AmI2·2H2O in C2/c | r²SCAN | average Bader volume per Am atom 23.8 Å^3 | average Bader volume per O atom 16.3 Å^3 | average Bader volume per H atom 2.5 Å^3 | average Bader volume per I atom 46.5 Å^3
AgNiF3 in R-3 | r²SCAN+U | average volume per atom 13.5 Å³/atom
Pd12Au3Zn in P4/mmm | r²SCAN | average volume per atom 15.3 Å³/atom
ordered Ta0.5Nb0.5 in Fd-3m | r²SCAN | computed band-gap energy (incl. SOC) 0.00 eV
stannite-type CuZn2GaSe4 | GW (G0W0 from r²SCAN) | spectral weight of the quasiparticle peak at the VBM 0.72 | renormalisation factor Z at the conduction-band minimum 0.79
Sr2CaLaO4 in P2/m | r²SCAN | wavelength of the reflectance dip 560 nm | reflectivity at the dip 2 %
PtSc6Se5 in C2/m | r²SCAN | plasma frequency 1.40 eV | RMS Fermi velocity 2.54 ×10⁵ m/s | resistivity–mean free path product (ρλ) 68.1 ×10⁻¹⁶ Ω m² | minimum unscreened plasma frequency 1.34 eV | ω_p,max 1.50 eV | electrical resistivity times electron mean free path (ρ·λ) for transport along the best axis 58.2 ×10⁻¹⁶ Ω m²
Ba5Pu3O12 in P-62m | r²SCAN | computed band-gap energy (incl. SOC) 0.00 eV
Zn3Ni2Mn4O12 in C2/c | HSE | computed band-gap energy 1.62 eV
Ba2MgZn4Sn3 in P-4m2 | r²SCAN | computed band-gap energy 0.00 eV
SrCoF4 in I41/a | r²SCAN+U | EFG tensor eigenvalue V_zz for Sr -1.26 ×10²¹ V/m² | η of the EFG at Sr 0.00 | unsigned quadrupole coupling constant (QCC) of Sr 9.29 MHz | frequency of the uppermost Sr NQR line 1.55 MHz | EFG tensor eigenvalue V_zz for Co 2.42 ×10²¹ V/m² | η of the EFG at Co 0.00
C15H14BrCuN3O2 in P-1 | r²SCAN+rVV10 | density of states effective mass for electrons 10 m_e | effective density of states in the conduction band at room temperature 8.4e+20 cm^-3 | energy distance to the next-lowest conduction band with the same spin orientation 0.03 eV | energy separation to the opposite-spin conduction band minimum 1.27 eV | hole effective mass 9.9 m_e | valence-band density-of-states effective mass 6.5 m_e